Relaxed structures from a DFT study of an O vacancy near the interface of GeO2 on Ge(001)

They can include metastable forms and reference structures, such as a clean host or a free molecule. Learned potentials proposed many of the starting structures, and made any amorphous part.

A reaction's end (Ge124H7O62, charge +1), relaxed in r2SCAN:
193
Lattice="11.3532 0 0 0 11.3532 0 0.4811 -0.3806 28.5721" pbc="T T T"
O 5.042 4.817 0.104
H 4.394 9.274 0.074
O 5.805 0.551 0.547
O 3.174 2.842 0.817
O 8.583 8.241 0.776
H 11.158 5.429 1.02
Ge 7.209 1.367 1.298
Ge 2.043 7.453 1.301
Ge 9.764 9.494 1.284
Ge 1.987 1.663 1.441
Ge 4.297 4.039 1.512
Ge 10.198 4.362 1.541
Ge 3.886 9.181 1.495
Ge 7.465 7.126 1.659
Ge 0.201 8.425 2.649
Ge 8.614 11.204 2.644
Ge 3.07 11.194 2.708
Ge 0.201 2.76 2.767
Ge 5.926 2.794 2.827
Ge 2.963 5.647 2.752
Ge 5.752 8.367 2.871
Ge 8.757 5.61 3.027
Ge 10.083 1.278 4.093
Ge 4.504 1.272 4.166
Ge 1.571 4.215 4.202
Ge 1.535 9.899 4.151
Ge 7.205 9.878 4.179
Ge 7.272 4.181 4.314
Ge 4.41 6.923 4.289
Ge 10.23 7.069 4.265
Ge 3.042 2.746 5.543
Ge 8.724 2.711 5.607
Ge 2.975 8.445 5.589
Ge 8.696 8.479 5.578
Ge 0.129 11.276 5.598
Ge 5.871 -0.076 5.669
Ge 0.219 5.61 5.689
Ge 5.831 5.56 5.719
Ge 1.588 1.358 6.977
Ge 10.118 4.166 7.038
Ge 7.288 7.047 7.019
Ge 4.413 9.849 7.03
Ge 7.302 1.336 7.07
Ge 4.413 4.124 7.08
Ge 1.621 7.031 7.086
Ge 10.085 9.869 7.057
Ge 2.991 -0.062 8.416
Ge 0.204 2.765 8.446
Ge 8.689 5.612 8.427
Ge 5.859 8.445 8.449
Ge 8.696 -0.071 8.505
Ge 5.868 2.742 8.48
Ge 3.028 5.593 8.494
Ge 0.162 8.44 8.466
Ge 4.411 1.334 9.866
Ge 10.151 1.354 9.886
Ge 1.593 4.177 9.909
Ge 7.281 4.212 9.861
Ge 4.465 7.022 9.891
Ge 10.089 7.014 9.884
Ge 1.598 9.868 9.857
Ge 7.255 9.86 9.905
Ge 0.201 -0.09 11.301
Ge 5.793 -0.085 11.297
Ge 3.034 2.761 11.321
Ge 8.738 2.825 11.251
Ge 5.869 5.6 11.315
Ge 11.514 5.608 11.306
Ge 8.68 8.437 11.321
Ge 3.037 8.471 11.276
Ge 7.251 1.414 12.566
Ge 1.639 1.295 12.73
Ge 1.605 7.058 12.668
Ge 10.131 9.855 12.726
Ge 4.438 4.208 12.754
Ge 10.121 4.201 12.763
Ge 7.251 7.024 12.753
Ge 4.398 9.867 12.788
Ge 8.626 0.002 13.954
Ge 11.588 2.721 14.1
Ge 5.913 2.766 14.098
Ge 2.984 5.665 14.126
Ge 8.699 5.655 14.178
Ge 0.247 8.441 14.164
Ge 5.804 8.428 14.19
Ge 2.997 -0.086 14.284
Ge 10.082 1.303 15.412
Ge 7.3 9.917 15.417
Ge 1.624 4.173 15.511
Ge 4.571 1.318 15.573
Ge 7.273 4.205 15.558
Ge 10.188 7.025 15.594
Ge 4.298 7.094 15.671
Ge 1.546 9.848 15.788
Ge 9.171 8.99 16.651
Ge 8.97 2.955 16.794
Ge 3.413 3.078 16.809
Ge 10.875 10.84 16.816
Ge 11.362 5.323 16.919
Ge 5.657 5.485 16.88
Ge 5.981 -0.126 16.983
Ge 2.949 8.47 17.349
O 10.116 4.154 17.385
O 4.475 4.314 17.559
H 6.881 0.744 17.859
O 6.518 6.383 18.158
O 2.809 2.212 18.26
O 8.508 2.19 18.335
H 0.627 5.68 18.252
O 8.437 8.81 18.27
O 10.784 0.222 18.473
Ge 4.672 9.81 18.516
O 2.159 7.441 18.651
O 10.713 7.456 19.431
O 6.645 3.819 19.509
O 5.591 8.713 19.597
O 1.108 9.736 19.601
Ge 6.373 7.155 19.72
Ge 8.197 3.026 19.82
Ge 9.209 8.327 19.754
Ge 2.569 2.777 19.874
Ge 0.997 7.999 19.854
Ge 11.06 10.73 19.964
O 0.906 3.195 20.084
O 9.51 4.093 20.28
O 3.709 3.956 20.404
Ge 4.124 -0.173 20.549
O 7.952 7.375 20.498
O 9.729 9.787 20.609
O 2.758 1.152 20.727
Ge 5.411 4.326 20.662
O 5.492 6.063 20.8
H 1.836 0.782 20.955
O 5.48 0.798 21.078
O 8 1.875 21.119
O 11.687 0.482 21.173
Ge 10.994 3.806 21.152
O 1.253 7.777 21.571
O 11.573 5.322 21.688
O 3.554 10.076 21.776
Ge 6.499 1.856 22.029
O 5.833 3.484 22.141
O 10.711 2.74 22.501
O 5.677 8.278 22.55
Ge 0.482 6.683 22.724
Ge 11.156 1.079 22.76
Ge 4.417 9.382 23.125
O 9.869 0.089 23.297
O 3.274 2.676 23.425
O 10.316 7.314 23.366
O 6.897 1.426 23.648
H 3.845 3.412 23.681
O 7.641 6.267 23.708
O 1.17 0.924 23.82
Ge 6.078 7.069 23.787
O 4.615 6.066 23.965
O 1.641 6.265 23.961
O 4.998 10.755 24.03
O 3.21 8.576 24.085
Ge 6.506 0.024 24.604
Ge 2.091 2.191 24.613
Ge 9.197 6.608 24.551
Ge 3.162 6.9 24.584
O 7.869 10.276 24.629
O 1.04 3.547 24.901
O 10.07 5.172 25.04
Ge 9.45 11.009 24.958
O 6.007 8.171 25.156
O 10.509 9.728 25.466
H 9.409 0.843 25.896
O 8.742 7.598 25.933
O 2.88 1.501 26.003
Ge 11.26 4.292 25.991
O 6.357 0.641 26.232
O 3.097 6.694 26.314
O 1.68 10.224 26.441
Ge 7.109 7.99 26.493
O 10.404 2.984 26.793
Ge 11.526 9.443 26.849
O 0.474 7.731 26.886
Ge 2.671 0.144 27.08
O 0.845 5.115 27.221
O 6.429 6.589 27.266
O 6.94 9.447 27.447
Ge 1.736 6.632 27.452
O 4.195 10.72 27.456
Ge 5.937 10.909 27.532
O 8.17 4.374 27.648
Ge 9.381 3.221 28.218
Ge 6.98 5.409 28.444
O 10.768 9.926 28.356
O 1.798 0.661 28.502
O 8.597 1.66 28.498

A reaction's end (Ge124H7O62, charge +1), relaxed in HSE06:
193
Lattice="11.3532 0 0 0 11.3532 0 0.4811 -0.3806 28.5721" pbc="T T T"
O 5.008 4.845 0.138
H 4.344 9.292 0.084
O 5.802 0.557 0.564
O 8.57 8.242 0.816
O 3.155 2.836 0.853
H 11.156 5.435 1.036
Ge 7.2 1.36 1.321
Ge 2.028 7.437 1.303
Ge 9.757 9.48 1.322
Ge 1.965 1.658 1.451
Ge 4.275 4.035 1.527
Ge 10.185 4.369 1.544
Ge 3.857 9.173 1.512
Ge 7.447 7.119 1.665
Ge 0.186 8.4 2.665
Ge 3.042 11.185 2.721
Ge 8.597 11.193 2.662
Ge 0.175 2.752 2.766
Ge 5.906 2.783 2.837
Ge 2.939 5.638 2.762
Ge 5.731 8.355 2.875
Ge 8.735 5.599 3.034
Ge 10.065 1.266 4.096
Ge 4.481 1.259 4.17
Ge 1.546 4.201 4.204
Ge 1.513 9.881 4.157
Ge 7.181 9.864 4.183
Ge 7.253 4.167 4.319
Ge 4.389 6.91 4.291
Ge 10.21 7.05 4.275
Ge 3.017 2.73 5.54
Ge 8.704 2.693 5.606
Ge 2.953 8.428 5.587
Ge 8.672 8.463 5.576
Ge 0.104 11.258 5.597
Ge 5.808 5.545 5.717
Ge 0.195 5.588 5.692
Ge 5.847 11.26 5.67
Ge 1.563 1.338 6.97
Ge 10.095 4.144 7.037
Ge 7.266 7.03 7.012
Ge 4.391 9.827 7.025
Ge 7.281 1.317 7.065
Ge 4.39 4.105 7.073
Ge 1.6 7.011 7.081
Ge 10.06 9.851 7.052
Ge 2.966 -0.084 8.402
Ge 0.177 2.738 8.44
Ge 8.663 5.59 8.415
Ge 5.835 8.422 8.441
Ge 8.673 -0.092 8.498
Ge 5.843 2.72 8.47
Ge 3.004 5.569 8.485
Ge 11.49 8.418 8.454
Ge 4.385 1.308 9.848
Ge 7.256 4.189 9.846
Ge 1.575 9.844 9.84
Ge 10.123 1.33 9.882
Ge 1.57 4.148 9.894
Ge 4.442 6.996 9.879
Ge 10.065 6.989 9.866
Ge 7.231 9.836 9.893
Ge 8.705 2.801 11.242
Ge 5.768 -0.108 11.277
Ge 11.536 -0.115 11.284
Ge 3.01 2.73 11.304
Ge 5.84 5.567 11.299
Ge 11.486 5.575 11.28
Ge 3.01 8.444 11.256
Ge 8.655 8.407 11.3
Ge 7.202 1.4 12.556
Ge 1.58 7.018 12.635
Ge 1.618 1.269 12.717
Ge 4.412 4.17 12.738
Ge 10.098 4.172 12.743
Ge 7.228 6.989 12.727
Ge 10.112 9.823 12.695
Ge 4.373 9.843 12.76
Ge 8.609 -0.013 13.901
Ge 5.865 2.738 14.114
Ge 11.568 2.7 14.082
Ge 2.946 5.615 14.093
Ge 8.671 5.617 14.15
Ge 5.773 8.394 14.148
Ge 11.573 8.394 14.122
Ge 2.987 -0.114 14.264
Ge 7.298 9.876 15.341
Ge 10.06 1.269 15.369
Ge 1.605 4.136 15.509
Ge 7.259 4.172 15.547
Ge 4.507 1.303 15.608
Ge 4.285 7.029 15.615
Ge 10.166 6.979 15.552
Ge 1.524 9.807 15.719
Ge 9.16 8.952 16.582
Ge 10.861 10.787 16.735
Ge 8.949 2.905 16.774
Ge 6.023 -0.132 16.916
Ge 3.342 3.05 16.892
Ge 11.33 5.291 16.895
Ge 5.643 5.451 16.869
O 10.082 4.122 17.323
Ge 2.888 8.389 17.267
O 4.478 4.272 17.517
H 6.906 0.661 17.878
O 6.423 6.42 18.143
H 0.579 5.683 18.225
O 8.424 8.806 18.196
O 8.455 2.164 18.309
Ge 4.778 9.601 18.274
O 10.801 0.153 18.366
O 2.684 2.318 18.369
O 2.12 7.462 18.62
O 10.713 7.517 19.355
H 4.064 10.95 19.4
O 6.737 3.879 19.549
O 5.569 8.708 19.555
Ge 6.398 7.161 19.721
Ge 9.216 8.382 19.685
O 1.12 9.766 19.688
Ge 8.253 3.014 19.807
Ge 0.979 8.031 19.838
Ge 11.069 10.794 19.924
Ge 2.616 2.88 20.018
O 9.623 4.004 20.182
O 1.088 3.62 20.323
O 3.833 4.08 20.314
O 7.977 7.428 20.442
O 9.723 9.832 20.522
Ge 5.495 4.368 20.694
Ge 4.018 0.17 20.91
O 5.605 6.099 20.863
O 11.477 0.716 20.991
O 2.849 1.435 20.979
O 8.055 1.9 21.131
O 5.624 0.735 21.208
Ge 10.988 3.871 21.256
O 1.262 7.651 21.509
O 3.596 10.124 21.82
O 11.03 5.43 21.967
Ge 6.598 1.903 22.086
O 5.894 3.502 22.156
O 10.736 2.767 22.568
O 5.72 8.322 22.57
Ge 11.235 1.104 22.673
Ge 0.463 6.724 22.777
Ge 4.477 9.419 23.162
O 10.045 0.031 23.288
O 3.39 2.816 23.583
O 10.451 7.497 23.59
O 1.296 0.979 23.682
O 6.97 1.496 23.711
O 7.726 6.364 23.722
Ge 6.143 7.115 23.796
O 1.74 6.243 23.864
H 3.934 3.513 23.962
O 4.691 6.105 23.989
O 5.075 10.802 24.03
O 3.272 8.59 24.096
Ge 6.571 0.077 24.634
Ge 2.116 2.217 24.604
Ge 9.258 6.686 24.613
Ge 3.208 6.907 24.564
O 7.939 10.355 24.631
Ge 9.534 -0.291 24.932
O 1.01 3.516 24.925
O 10.082 5.226 25.102
O 6.062 8.211 25.163
O 10.49 9.768 25.57
H 9.503 0.947 25.805
O 2.838 1.49 26.009
Ge 11.255 4.291 26.005
O 8.744 7.609 26.015
O 6.379 0.648 26.266
O 3.084 6.694 26.288
Ge 7.11 8.002 26.53
O 1.691 10.207 26.481
O 10.379 3.008 26.815
O 0.486 7.736 26.934
Ge 11.537 9.444 26.903
Ge 2.666 0.146 27.09
O 0.862 5.108 27.22
O 6.413 6.601 27.28
Ge 1.746 6.621 27.444
O 6.909 9.45 27.479
O 4.198 10.748 27.462
Ge 5.933 10.921 27.553
O 8.117 4.345 27.685
Ge 9.357 3.225 28.232
Ge 6.949 5.413 28.449
O 10.819 9.909 28.428
O 1.798 0.663 28.51
O 8.612 1.659 28.551

A reaction's end (Ge124H7O62, charge +1), relaxed in HSE06:
193
Lattice="11.3532 0 0 0 11.3532 0 0.4811 -0.3806 28.5721" pbc="T T T"
O 5.004 4.861 0.141
H 4.339 9.3 0.081
O 5.814 0.538 0.557
O 8.572 8.259 0.81
O 3.158 2.848 0.854
H 11.15 5.443 1.029
Ge 7.199 1.363 1.317
Ge 2.027 7.44 1.306
Ge 9.762 9.491 1.323
Ge 1.962 1.673 1.447
Ge 4.277 4.047 1.531
Ge 10.18 4.377 1.539
Ge 3.854 9.183 1.51
Ge 7.443 7.136 1.653
Ge 0.186 8.406 2.668
Ge 3.035 11.196 2.716
Ge 8.6 11.204 2.664
Ge 0.174 2.766 2.766
Ge 5.905 2.789 2.835
Ge 2.941 5.648 2.77
Ge 5.73 8.369 2.872
Ge 8.727 5.612 3.024
Ge 10.065 1.28 4.099
Ge 4.476 1.268 4.168
Ge 1.543 4.213 4.208
Ge 1.512 9.891 4.159
Ge 7.18 9.876 4.185
Ge 7.252 4.177 4.316
Ge 4.391 6.926 4.294
Ge 10.203 7.058 4.273
Ge 3.015 2.742 5.543
Ge 8.704 2.708 5.608
Ge 2.954 8.443 5.592
Ge 8.671 8.474 5.578
Ge 0.105 11.27 5.6
Ge 0.191 5.601 5.695
Ge 5.809 5.556 5.718
Ge 5.844 11.273 5.672
Ge 1.563 1.351 6.975
Ge 10.093 4.157 7.044
Ge 7.266 7.04 7.017
Ge 4.391 9.843 7.034
Ge 7.279 1.332 7.066
Ge 4.389 4.119 7.075
Ge 1.598 7.026 7.083
Ge 10.058 9.864 7.054
Ge 2.966 -0.067 8.414
Ge 0.178 2.752 8.446
Ge 8.664 5.604 8.425
Ge 5.837 8.435 8.447
Ge 8.671 -0.079 8.501
Ge 5.843 2.736 8.473
Ge 3.004 5.584 8.487
Ge 11.49 8.433 8.458
Ge 1.571 9.861 9.849
Ge 4.388 1.328 9.858
Ge 10.122 1.342 9.885
Ge 1.571 4.165 9.899
Ge 7.253 4.203 9.855
Ge 4.441 7.01 9.885
Ge 10.067 7.006 9.874
Ge 7.233 9.85 9.9
Ge 8.704 2.812 11.246
Ge 5.767 -0.096 11.284
Ge 11.528 -0.102 11.296
Ge 3.014 2.754 11.313
Ge 5.84 5.585 11.31
Ge 11.49 5.593 11.288
Ge 8.66 8.426 11.313
Ge 3.012 8.462 11.261
Ge 7.208 1.405 12.562
Ge 1.58 7.043 12.644
Ge 1.623 1.284 12.714
Ge 10.098 4.186 12.742
Ge 7.228 7.012 12.737
Ge 10.108 9.842 12.724
Ge 4.41 4.197 12.758
Ge 4.371 9.858 12.772
Ge 8.592 -0.006 13.938
Ge 5.865 2.738 14.112
Ge 11.573 2.714 14.074
Ge 8.677 5.637 14.149
Ge 2.951 5.662 14.116
Ge 11.587 8.417 14.145
Ge 5.779 8.419 14.166
Ge 2.978 -0.097 14.271
Ge 10.077 1.28 15.371
Ge 7.265 9.905 15.399
Ge 1.6 4.162 15.493
Ge 7.269 4.173 15.528
Ge 4.511 1.3 15.611
Ge 10.168 7.001 15.558
Ge 4.286 7.089 15.651
Ge 1.546 9.823 15.758
Ge 9.146 8.965 16.597
Ge 8.966 2.922 16.758
Ge 5.632 5.446 16.822
Ge 10.864 10.797 16.754
Ge 3.337 3.062 16.851
Ge 11.334 5.309 16.894
Ge 5.972 -0.147 16.998
O 10.068 4.159 17.329
Ge 2.974 8.48 17.348
O 4.485 4.27 17.499
H 6.882 0.741 17.844
O 6.439 6.438 18.097
H 0.603 5.689 18.219
O 8.426 8.768 18.224
O 8.487 2.143 18.278
O 2.638 2.312 18.297
O 10.794 0.145 18.395
O 2.172 7.484 18.641
Ge 4.568 9.945 18.584
O 10.756 7.5 19.351
O 6.789 3.862 19.537
Ge 6.5 6.992 19.715
Ge 9.259 8.351 19.687
O 5.548 8.583 19.74
O 1.132 9.766 19.708
Ge 8.29 2.961 19.791
Ge 1.015 8.028 19.848
Ge 11.075 10.782 19.947
Ge 2.642 2.76 19.98
O 9.662 3.94 20.183
O 3.851 3.983 20.263
O 1.132 3.492 20.383
O 8.039 7.357 20.451
O 9.739 9.796 20.542
Ge 4.095 -0.044 20.648
Ge 5.504 4.252 20.672
H 5.37 8.719 20.697
O 2.949 1.255 20.808
O 5.658 5.99 20.867
O 11.468 0.698 21.026
O 8.07 1.816 21.083
O 5.671 0.544 21.164
Ge 11.02 3.809 21.267
O 1.277 7.644 21.522
O 3.638 10.021 21.748
O 11.082 5.394 21.915
Ge 6.598 1.753 22.017
O 5.872 3.346 22.109
O 5.66 8.323 22.529
O 10.71 2.744 22.601
Ge 11.199 1.076 22.705
Ge 0.459 6.696 22.761
Ge 4.42 9.426 23.186
O 10.003 0.001 23.301
O 3.321 2.793 23.505
O 10.421 7.463 23.535
O 1.251 0.949 23.722
O 6.986 1.405 23.655
O 7.7 6.352 23.665
Ge 6.115 7.093 23.746
H 3.915 3.456 23.868
O 4.661 6.093 23.936
O 1.712 6.224 23.878
O 3.235 8.571 24.114
O 5.032 10.777 24.078
Ge 6.555 0.04 24.634
Ge 2.095 2.208 24.59
Ge 9.232 6.666 24.572
Ge 3.186 6.881 24.563
O 7.911 10.299 24.652
Ge 9.503 -0.331 24.947
O 1.007 3.519 24.925
O 10.063 5.214 25.072
O 6.029 8.187 25.11
O 10.479 9.738 25.575
H 9.459 0.903 25.824
O 2.856 1.51 25.991
Ge 11.237 4.291 25.992
O 8.711 7.594 25.965
O 6.377 0.648 26.255
O 3.088 6.652 26.285
Ge 7.08 7.994 26.484
O 1.678 10.248 26.461
O 10.361 3.01 26.802
O 0.516 7.749 26.922
Ge 11.547 9.452 26.901
Ge 2.663 0.175 27.081
O 0.829 5.118 27.212
O 6.396 6.594 27.246
Ge 1.748 6.61 27.445
O 6.874 9.437 27.436
O 4.188 10.768 27.466
Ge 5.924 10.924 27.544
O 8.112 4.357 27.68
Ge 9.349 3.232 28.227
Ge 6.942 5.429 28.436
O 10.834 9.915 28.429
O 1.794 0.696 28.498
O 8.601 1.667 28.544
